Simulation summary

Within rev-vdW-DF2//r2SCAN+rVV10, tetrakis(dimethylamido)hafnium adsorbed on a full inhibitor layer of trimethoxy(propyl)silane (bound by Si(nPr)(OMe)3 → SiC5H13O2* + CH2O* + ½ H2; 2.0 per nm²), less one molecule per cell, on clean W(110) surface (simulation cell cross-section 1.48 nm²) (remark: not checked against measurements; the reference layer relaxed to a lower form) is found to have a molecular E_ads, negative for exothermic adsorption of -1.56 eV. Butanethiol adsorbed on amorphous Si3N4 with 4.3 F and 4.3 NH per nm² (1.16 nm² cell) was studied in optB88-vdW//r2SCAN+rVV10 (remark: not checked against measurements; one patch of a glass that a learned potential made; the slab has a lower form), where its molecular E_ads, negative for exothermic adsorption equals -0.84 eV. Bis(cyclopentadienyl)ruthenium adsorbed on a full inhibitor layer of butylphosphonic acid (bound by BuPO3H2 + OH* → PC4H10O3* + H2O; 0.7 per nm²) on SiOCH model surface of methylated a-SiO2 (2.8 Si-CH3/nm², 1.4 OH/nm²) (simulation cell cross-section 1.45 nm²) was studied in r2SCAN+rVV10 (remark: not checked against measurements; one patch of a glass that a learned potential made; the slab may have a lower form), where its molecular E_ads, negative for exothermic adsorption equals -0.77 eV. Butanoic acid adsorbed on amorphous Al2O3 surface with an OH density of 7.2 nm⁻² (simulation cell cross-section 1.11 nm²) was studied in rev-vdW-DF2//r2SCAN+rVV10 (remark: not checked against measurements; one patch of a glass that a learned potential made; the slab has a lower form), where its molecular E_ads, negative for exothermic adsorption equals -1.40 eV. Within r2SCAN+rVV10, MoO2Cl2 adsorbed on a full inhibitor layer of acetylacetone (enol) (bound by Hacac → C5H7O2* + ½ H2; 2.5 per nm²), less one molecule per cell, on bare Ru(0001) (1.57 nm² cell) (remark: not checked against measurements) is found to have a molecular E_ads, negative for exothermic adsorption of -2.75 eV. Mo(CO)6 adsorbed on a full inhibitor layer of 1,3-dimethylimidazol-2-ylidene (bound by IMe → C5H7N2* + ½ H2; 2.6 per nm²), less one molecule per cell, on clean Mo(110) surface (simulation cell cross-section 1.54 nm²) was studied in r2SCAN+rVV10 (remark: not checked against measurements), where its molecular E_ads, negative for exothermic adsorption equals -0.62 eV. RuO4 adsorbed on bare TiN(100) slab (simulation cell cross-section 1.16 nm²) was studied in rev-vdW-DF2//r2SCAN+rVV10 (remark: not checked against measurements; the adsorbed molecule has a nearly broken bond), where its molecular E_ads, negative for exothermic adsorption equals -7.29 eV. Tetrakis(dimethylamido)hafnium adsorbed on a full inhibitor layer of butyl(dimethylamino)dimethylsilane (bound by SiMe2(nBu)(NMe2) → SiC8H20N* + ½ H2; 1.3 per nm²) on clean Cu(111) surface (simulation cell cross-section 1.48 nm²) was studied in r2SCAN+rVV10 (remark: not checked against measurements), where its molecular E_ads, negative for exothermic adsorption equals -0.89 eV.